Computed values

HSE06 hybrid DFT gives a (010)-oriented orthorhombic Sr₂GdO₄ surface in Pbam, No. 55 (d_slab = 5.0 Å) a maximum local spin moment of 6.832 Bohr magnetons.
r²SCAN+D3(BJ) gives a neutral Sc interstitial (Scᵢ) in monoclinic Sc₂Br₂Cl in C2/m, No. 12 (30-site supercell) a maximum local spin moment of 0.071 Bohr magnetons.
optB88-vdW predicts that vanadium substituting for Zr in monoclinic zirconium oxide in P2₁/c, No. 14 (1 out of 8) (remark: doubtful: differences from other cells or methods may come from unequal k-meshes, smearings or other settings) has a maximum local spin moment of 0.929 Bohr magnetons.
r2SCAN meta-GGA predicts that a (311)-oriented cubic CmO₂ surface in Fm3̄m, No. 225 (d_slab = 9.7 Å) has a maximum local spin moment of 6.034 Bohr magnetons.
HSE06 hybrid DFT predicts that a (100)-oriented tetragonal TaRuO₄ surface in I4₁md, No. 109 (d_slab = 10.2 Å) has a maximum local spin moment of 1.253 Bohr magnetons.
r²SCAN+rVV10 gives a (101̄1)-oriented trigonal CoAs₂O₆ surface in P3̄1m, No. 162 (d_slab = 9.1 Å) (remark: not the ground state) a maximum local spin moment of 2.681 Bohr magnetons.
DD-r²SCANH gives W substituting for Ti (W_Ti) in tialite (dialuminium titanium pentaoxide) (1 out of 6) (remark: doubtful: differences from other cells or methods may come from unequal k-meshes, smearings or other settings) a maximum local spin moment of 1.017 Bohr magnetons.
DFT (PBEsol) gives As substituting for O (5-fold site) in Cs3ReO4 in Imm2 (25% As) (remark: doubtful: differences from other cells or methods may come from unequal k-meshes, smearings or other settings) a maximum local spin moment of 0.346 Bohr magnetons.
r2SCAN meta-GGA gives a (010)-oriented beta-YF3-type gadolinium(III) fluoride surface (d_slab = 3.5 Å) a maximum local spin moment of 6.917 Bohr magnetons.
HSE06 hybrid DFT predicts that a (010)-oriented slab of CdNiF₄ (~10 Å thick ({110} of the parent tetragonal lattice), outermost F replaced by Br) has a maximum local spin moment of 1.798 Bohr magnetons.
r²SCAN+rVV10 gives a (101̄0)-oriented rhombohedral AgCuF₆ surface in R3̄, No. 148 (d_slab = 4.5 Å) a maximum local spin moment of 0.000 Bohr magnetons.
HSE06 hybrid DFT gives Re substituting for Ta (Re_Ta) in β-trilithium tantalate (1 out of 4) (remark: doubtful: differences from other cells or methods may come from unequal k-meshes, smearings or other settings) a maximum local spin moment of 1.026 Bohr magnetons.